First-principles data

Within HSE06 hybrid DFT, an O vacancy holding one H (charge 0; as H on metal; the missing O was bonded to 1 Ga and 3 Zn; nearest metals Zn at 1.7 Å, Zn at 1.9 Å, Ga at 2.1 Å, Zn at 2.2 Å and In at 3.4 Å) in a-InGaZnO₄ (remark: not checked against measurements; a learned potential made the glass; it may ionize in a larger cell) is found to have an E(q) − [E(q+1) + E(q−1)]/2 (positive means charge state q is never stable) of 1.02 eV.